Simulation summary

Sc3Si5 in Fdd2 by r2SCAN → DOS at the Fermi level 0.34 per eV per atom
hexagonal In4Au6Ba in P-6 by r2SCAN → DOS at the Fermi level 0.44 per eV per atom
tetragonal Rh5Ti4Ca in P4/mmm by r2SCAN → DOS at the Fermi level 0.73 per eV per atom
tetragonal SnNi2SrSb in P4/nmm by r2SCAN → DOS at the Fermi level 0.53 per eV per atom